Calculated properties

ScSbSe3 (space group P21/m, #11) | r²SCAN+D3(BJ) | heat of formation -1.1 eV/atom
MgLaAu4Zn2 (space group R-3m) | r²SCAN+SOC (remark: doubtful: it includes the strain energy of another functional's geometry) | heat of formation -0.6 eV/atom
PbGaF5 (space group C2/c, #15) | DFT-r2SCAN (remark: doubtful: it relaxed to a cell whose proportions differ from the given one's by over 8%) | heat of formation -2.8 eV/atom
NbFeP (space group Pnma) | OFR2 (remark: doubtful: it includes the strain energy of another functional's geometry) | heat of formation -0.9 eV/atom
SnGe5Se3Te3 (space group Cm, #8) | DFT (LDA) (remark: doubtful: it includes the strain energy of another functional's geometry) | heat of formation -0.2 eV/atom
FeSi2 (space group P4/mmm, #123) | MACE-MPA-0 (machine-learned potential) | heat of formation -0.4 eV/atom; vs measured: formation enthalpy -77.8 kJ/mol (tetragonal)
W2C (space group P-31m) | BEEF-vdW (remark: doubtful: it includes the strain energy of another functional's geometry) | heat of formation 0.0 eV/atom; vs measured: W2C (phase not stated): formation enthalpy -26.359 kJ/mol, or -0.091064 eV/atom (298 K)
Ta2VMo3 (space group P4/mmm, #123) | DFT-HSE06 (remark: doubtful: it includes the strain energy of another functional's geometry) | heat of formation -0.2 eV/atom
GaAl2As2Sb (space group Imm2) | DFT-r2SCAN | heat of formation -0.5 eV/atom
SrInBF6 (space group P1) | TM (remark: doubtful: it includes the strain energy of another functional's geometry) | heat of formation -2.9 eV/atom
Bi4STe2Se3 (space group Cm, #8) | PBEsol+D3(BJ) (remark: doubtful: it includes the strain energy of another functional's geometry) | heat of formation -0.3 eV/atom
Pd6Au5Ag (space group P2/m, #10) | DFT-PBEsol | heat of formation -0.1 eV/atom
Li2CaBr4 (space group C2/m) | DFT (LDA) (remark: doubtful: it includes the strain energy of another functional's geometry) | heat of formation -2.0 eV/atom
BaYCuSe3 (space group P21/m) | MS-PBEl (remark: doubtful: it includes the strain energy of another functional's geometry) | heat of formation -1.6 eV/atom
CoB (space group Pnma, #62) | RPA@r²SCAN | heat of formation -0.2 eV/atom
VNi2Ga (space group Fm-3m, #225) | DFT (LDA) (remark: doubtful: it includes the strain energy of another functional's geometry) | heat of formation -0.3 eV/atom